Simulation summary

Formula, Space group, Case, Functional, Remark, "ħω_eff, charge state q = 0, along the 0/-1 configuration coordinate [meV]", "Huang–Rhys factor for lattice relaxation after the charge-state change 0 → -1, evaluated in charge state -1", "ħω_eff, charge state q = -1, along the 0/-1 configuration coordinate [meV]"
monoclinic HfO2, P21/c, "Be on Hf's site, net spin 0 μB at charge 0 and 1 μB at charge -1, in a metastable form at charge -1", DFT (r2SCAN), it has rearranged away from the named sites; the same atoms are lower as another defect; one charge is never the lowest (negative U); one vibration describes it poorly; such values missed their lab check, 78, 120, 31